According to r2SCAN meta-GGA, an H atom (neighbours In at 1.90 Å (which has 5 O), In at 1.92 Å (5 O); nearest O at 2.67 and 2.75 Å) at interstitial H (charge -1; as H on metal; nearest metals In at 1.9 Å, In at 1.9 Å, Ga at 3.2 Å, Ga at 3.2 Å and Zn at 3.3 Å) in amorphous InGaZnO4 of low density (4.75 g/cm³) (remark: such values missed their lab check, which had only other elements; a learned potential made the glass; usually not the lowest form at this charge; includes a lasting rearrangement of the glass) has a ²H quadrupole coupling constant C_Q of 0.058 MHz and an asymmetry parameter η of the electric field gradient tensor of 0.21.